DFT results

Th2S2SeH2 [R-3m] was studied in r2SCAN+rVV10, where its mean electron effective mass equals 0.74 electron masses. Within LDA, P substituting for Bi in CaMg2AsBi [P3m1] (1 in 9) is found to have a calculated widest gap near the Fermi level of 0.622 eV and a calculated gap between filled and empty levels of 0.622 eV. Substitutional Te on the Ca site (Te_Ca) in orthorhombic calcium metagermanate perovskite (1 out of 8) was studied in TM (remark: doubtful: it includes the strain energy of another functional's geometry), where its substitution energy equals 7.87 eV. Within r2SCAN+D3(BJ), a neutral Sn vacancy defect (Vac_Sn) (site 2 of 2) in MgZnSn3O8 [Cm] (26-atom supercell, elemental reference states) is found to have a formation energy of 11.35 eV. ordered AgCl0.5Br0.5(1 1 0) surface [I-42d] (4.2 Å thick film) was studied in HSE06, where its calculated smallest direct gap equals 3.477 eV. Within LAK, N substituting for O (site 8 of 8) in Al2TaNbO8 [Cm] (12.5% N) is found to have a net spin moment of the cell of 1 μB and a largest spin moment on one atom of 0.551 μB. Within r²SCAN, a neutral H interstitial in GeSi4C2 [Cm] (42-atom cell, from the pure elements) is found to have a formation energy of 0.49 eV. LaScPd2Ga2(10-10) surface [P-3m1] (7.7 Å thick film) was studied in mBEEF, where its density of states within about 0.2 eV of the Fermi level equals 0.803 states/eV per atom. Within LDA, a neutral Li vacancy defect (Va_Li) in Li2BaMnV2O8 [P-3] (42-atom supercell, elemental reference states) (remark: doubtful: it includes the strain energy of another functional's geometry) is found to have a formation energy of 3.06 eV. ordered PbSnSe0.25Te1.75 [Cm] was studied in r²SCAN, where its lattice constant a equals 7.835 Å, its lattice constant b equals 4.524 Å and its lattice constant c equals 30.13 Å. Within PBEsol, Hf2NiSi2(1 0 0) surface [P4/mbm] (6.1 Å thick film) is found to have an electron affinity of 3.87 eV. A neutral Ti vacancy defect (Vac_Ti) in CuTiZrS4 [Imma] (simulation box of 28 atoms) was studied in r²SCAN (remark: doubtful: the average over energy may be far from the value at the Fermi level itself, and can even change the other way), where its density of states within about 0.4 eV of the Fermi level equals 0.191 states/eV per atom. Substitutional Cu on the Au site (Cu_Au) in Sc5Co2Au [Fmmm] (1 out of 4) was studied in HSE06, where its substitution energy equals 1.51 eV. Within LDA, PbSn5Te6 [C2/m] (remark: doubtful: it includes the strain energy of another functional's geometry) is found to have a formation energy of -0.28 eV per atom. Within PBEsol, TbPtSb(1 1 0) surface [F-43m] (4.6 Å thick film) is found to have a work function of 3.43 eV. V substituting for Ti in Nb3TiC2Ge2 [P3m1] (1 in 4) was studied in HSE06, where its density of states within about 0.4 eV of the Fermi level equals 0.340 states/eV per atom. Within MACE-MPA-0 (machine-learned potential), ScZrTiAl [P4/nmm] is found to have a bulk modulus of 96 GPa. Hf3IrAl3Si2(10-10) surface [P-62m] (11.3 Å thick film) was studied in HSE06, where its calculated band gap equals 0.00 eV. Within PBEsol, Ta3Nb8(0 0 1) surface [C2/m] (18.6 Å thick film) is found to have a calculated band gap of 0.00 eV. Within r²SCAN, Sr2Ru3O8(1 1 0) surface [C2/m] (16.2 Å thick film) is found to have an ionization potential of 3.76 eV. Substitutional F on the O site (F_O) (site 3 of 3) in KFeTi2O6 [C2/c] (1 out of 24) was studied in r2SCAN+rVV10 (remark: not the ground state), where its net spin moment of the cell equals 19 μB and its largest spin moment on one atom equals 3.783 μB. A sheet of Zr2TaSe5Te [Cm] (1 layer) was studied in r2SCAN+D3(BJ), where its formation energy equals -1.14 eV per atom. A (100) slab of CaNiPN (~7 Å thick, indexed on the ordered crystal's axes, outermost Ca replaced by Pb) was studied in r²SCAN, where its work function equals 3.45 eV. Substitutional Ge on the B site (Ge_B) in Li2BF5 [Fddd] (1 out of 4) was studied in r²SCAN (remark: doubtful: two programs disagree under PBEsol), where its largest spin moment on one atom equals 0.384 μB. The (101) surface of BaMg2Bi2 [I4/mmm] (8.8 Å film) was studied in HISS, where its ionization potential equals 4.73 eV. Within r2SCAN+D4, substitutional P on the As site (P_As) (site 4 of 4) in In5Al2N3As4 [R3m] (x_P = 25%) is found to have a density of states within about 0.4 eV of the Fermi level of 0.055 states/eV per atom. UPAs(1 0 0) surface [P4/nmm] (7.6 Å thick film) was studied in PBEsol, where its density of states within about 0.2 eV of the Fermi level equals 1.517 states/eV per atom, its spin polarisation near the Fermi level equals 68.80 % and its largest spin moment on one atom equals 1.342 μB. The (001) surface of MnPt3Cu [Cmcm] (5.8 Å film) was studied in r2SCAN+rVV10 (remark: not the ground state), where its work function equals 5.10 eV. Fe2AlSi(1 1 0) surface [P4/mmm] (15.7 Å thick film) was studied in r²SCAN, where its mean distance to the nearest neighbour equals 2.364 Å, its distance between the film's outermost nuclei equals 14.00 Å and its shortest distance between two atoms equals 2.274 Å. Ag2MnI4 [P-42m] was studied in HSE06+D3(BJ), where its calculated widest gap near the Fermi level equals 3.244 eV, its calculated gap between filled and empty levels equals 3.244 eV and its largest spin moment on one atom equals 4.485 μB. Within PBEsol, Ca2Fe2Ge2N [C2/m] is found to have a bulk modulus of 89 GPa. Within HSE12s, KCdBiCl6 [P312] is found to have a mean electron effective mass of 1.06 electron masses.